r²SCAN with HSE06 band edges run on Al4GeO8 (C2/m), Ge on Al's site, site 4i at 0.24 0 0.64 finished: transition level above valence band (+1/-1) = 4.97 eV, transition level below conduction band (+1/-1) = 0.98 eV
hybrid DFT (HSE06) run on Sc₀.₁₂₅Y₀.₈₇₅AlO₃ (Pnma), randomly substituted solid solution finished: calculated band gap = 6.65 eV
r²SCAN+rVV10 run on Te₂SO₇ (Pmn2₁), (010)-oriented surface, outermost layer a half layer of O, subsurface S, 2 O, a half layer of O and 2 Te, from the bulk band edges finished: electron affinity = 4.48 eV
DFT (r2SCAN) run on Cu₂LaSrSi₂ (P3̄m1), (101̄0)-oriented surface, outermost layer Cu (out of CuSi), subsurface Si (out of CuSi) and SrLa finished: surface energy = 1.10 J/m²
DD-RSH-CAM run on BaSc2Te4 (Pnma), interstitial H finished: transition level above valence band (+1/-1) = 0.75 eV, transition level below conduction band (+1/-1) = 0.41 eV
DFT (r2SCAN) run on TlPd₂Li (I4/mmm), (112)-oriented surface, outermost layer TlPd2Li, subsurface TlPd2Li finished: work function = 4.07 eV
hybrid DFT (HSE06) run on BaZnO2 (P3121), (10-10) surface, ending in Ba over O, from the bulk band edges finished: electron affinity = 0.01 eV
DFT (r2SCAN) run on perovskite ytterbium orthochromite, (001)-oriented surface, outermost layer 2 O, subsurface O finished: calculated gap at face = 0.00 eV